ωB97X-D3(BJ) gives gaseous ZnHPh⁻ (doublet, anion of: hydrido(phenyl)zinc) (remark: the ion is at best metastable) a zero-point energy correction of 2.571 eV.
ωB97X-D3(BJ) gives gaseous Al(SiH3)⁺ (doublet, cation of: (silyl)aluminium) a zero-point energy correction of 0.650 eV, a lowest harmonic wavenumber ν̃_min of 280 cm⁻¹ and a largest harmonic wavenumber of 2308 cm⁻¹.
ωB97X-D3(BJ) predicts that gaseous W(CO)4(PF3)⁺ (doublet, cation of: tetracarbonyl(trifluorophosphine)tungsten) has a zero-point energy correction of 1.178 eV.
ωB97X-D3(BJ) gives gaseous MnMe(CO)4⁻ (doublet, anion of: tetracarbonyl(methyl)manganese) a zero-point energy correction of 1.879 eV.
ωB97X-D3(BJ) predicts that gaseous Ti(NCO)4⁻ (doublet, anion of: tetrakis(isocyanato)titanium) has a zero-point energy correction of 1.417 eV.
ωB97X-D3(BJ) gives gaseous MoCl(OMe)⁻ (sextet, anion of: chloro(methoxo)molybdenum) a zero-point energy correction of 1.103 eV, a lowest harmonic wavenumber ν̃_min of 49 cm⁻¹ and a largest harmonic wavenumber of 2926 cm⁻¹.
ωB97X-D3(BJ) gives gaseous RhCp2⁺ (singlet, cation of: bis(cyclopentadienyl)rhodium) a zero-point energy correction of 4.701 eV.
ωB97X-D3(BJ) predicts that gaseous EtCOOH⁺ (doublet, cation of: propionic acid) has a zero-point energy correction of 2.424 eV.
ωB97X-D3(BJ) predicts that gaseous Ti(NH2)2(NMe2)⁻ (singlet, anion of: diamido(dimethylamido)titanium) (remark: a ground state's spin is unsure; the ion is at best metastable) has a zero-point energy correction of 3.450 eV.
ωB97X-D3(BJ) predicts that gaseous SeH(OMe)⁺ (doublet, cation of: hydrido(methoxo)selenium) has a zero-point energy correction of 1.363 eV, a lowest harmonic wavenumber ν̃_min of 35 cm⁻¹ and a largest harmonic wavenumber of 3209 cm⁻¹.
ωB97X-D3(BJ) gives gaseous Bi(NH2)2 (name: diamidobismuth) a zero-point energy correction of 1.357 eV, a lowest harmonic wavenumber ν̃_min of 107 cm⁻¹ and a largest harmonic wavenumber of 3637 cm⁻¹.
ωB97X-D3(BJ) predicts that gaseous MoF2Cl2⁺ (doublet, cation of: dichlorodifluoromolybdenum) has a zero-point energy correction of 0.215 eV, a lowest harmonic wavenumber ν̃_min of 117 cm⁻¹ and a largest harmonic wavenumber of 827 cm⁻¹.
ωB97X-D3(BJ) predicts that gaseous GeHMeCl2 (name: dichloro(methyl)germane) has a zero-point energy correction of 1.309 eV, a lowest harmonic wavenumber ν̃_min of 131 cm⁻¹ and a largest harmonic wavenumber of 3181 cm⁻¹.
ωB97X-D3(BJ) predicts that gaseous HfCl(NMe2) (name: chloro(dimethylamido)hafnium) has a zero-point energy correction of 2.261 eV.
ωB97X-D3(BJ) gives gaseous ReBr5⁺ (doublet, cation of: rhenium pentabromide) a zero-point energy correction of 0.135 eV, a lowest harmonic wavenumber ν̃_min of 21 cm⁻¹ and a largest harmonic wavenumber of 349 cm⁻¹.
ωB97X-D3(BJ) gives gaseous SiF3(NEtMe)⁺ (doublet, cation of: (ethylmethylamino)trifluorosilane) a zero-point energy correction of 3.277 eV.
ωB97X-D3(BJ) predicts that gaseous Mo(CO)4(NH3)⁻ (doublet, anion of: amminetetracarbonylmolybdenum) has a zero-point energy correction of 1.905 eV.
ωB97X-D3(BJ) gives gaseous Mo(C2H4)(CO)3 (name: tricarbonyl(ethylene)molybdenum) a zero-point energy correction of 2.144 eV.
ωB97X-D3(BJ) gives gaseous Rh(MeCp)(C2H4)⁺ (doublet, cation of: (ethylene)(methylcyclopentadienyl)rhodium) a zero-point energy correction of 4.548 eV.
ωB97X-D3(BJ) gives gaseous CrH⁺ (quintet, cation of: chromium monohydride) a zero-point energy correction of 0.113 eV and an ω$_{harm}$ of 1818 cm⁻¹.
ωB97X-D3(BJ) predicts that gaseous Ir(hfac)(C2H4) (name: (ethylene)(hexafluoroacetylacetonato)iridium) has a zero-point energy correction of 3.352 eV.
ωB97X-D3(BJ) predicts that gaseous SnMe(OH)2⁺ (singlet, cation of: dihydroxo(methyl)tin) has a zero-point energy correction of 1.732 eV.
ωB97X-D3(BJ) predicts that gaseous Co(SiCl3)(CO)⁻ (doublet, anion of: carbonyl(trichlorosilyl)cobalt) has a zero-point energy correction of 0.362 eV, a lowest harmonic wavenumber ν̃_min of 33 cm⁻¹ and a largest harmonic wavenumber of 1997 cm⁻¹.
ωB97X-D3(BJ) gives gaseous Ni(NMe2)2⁺ (doublet, cation of: bis(dimethylamido)nickel) (remark: a ground state's spin is unsure) a zero-point energy correction of 4.416 eV.
ωB97X-D3(BJ) predicts that gaseous SnCl2(OiPr)⁻ (singlet, anion of: dichloro(isopropoxo)tin) has a zero-point energy correction of 2.718 eV.
ωB97X-D3(BJ) gives gaseous RuHCl3⁻ (doublet, anion of: trichlorohydridoruthenium) (remark: a ground state's spin is unsure) a zero-point energy correction of 0.290 eV, a lowest harmonic wavenumber ν̃_min of 75 cm⁻¹ and a largest harmonic wavenumber of 2254 cm⁻¹.
ωB97X-D3(BJ) predicts that gaseous SiH2FBr⁻ (doublet, anion of: bromofluorosilane) has a zero-point energy correction of 0.509 eV, a lowest harmonic wavenumber ν̃_min of 165 cm⁻¹ and a largest harmonic wavenumber of 2152 cm⁻¹.
ωB97X-D3(BJ) gives gaseous isoprene (name: 2-methyl-1,3-butadiene) a zero-point energy correction of 3.112 eV.
ωB97X-D3(BJ) gives gaseous TaI2⁻ (triplet, anion of: tantalum diiodide) (remark: a ground state's spin is unsure) a zero-point energy correction of 0.027 eV.
ωB97X-D3(BJ) gives gaseous Ir(CO)3⁻ (singlet, anion of: tricarbonyliridium) a zero-point energy correction of 0.631 eV, a lowest harmonic wavenumber ν̃_min of 30 cm⁻¹ and a largest harmonic wavenumber of 2056 cm⁻¹.
ωB97X-D3(BJ) gives gaseous Ir(MeCp)(CO)⁻ (doublet, anion of: carbonyl(methylcyclopentadienyl)iridium) a zero-point energy correction of 3.226 eV.
ωB97X-D3(BJ) gives gaseous GaMe(nPr)⁻ (singlet, anion of: methyl(propyl)gallium) a zero-point energy correction of 3.423 eV.